DFT results

TaMo3S5Se3 (space group Pm), uniaxially strained by -0.75% along [001] / optB88-vdW / N(E) within ~0.4 eV of E_F 0.227 states/eV per atom / E_strain 0.197 meV/atom / uniaxial tensile stress (negative in compression) -0.403 GPa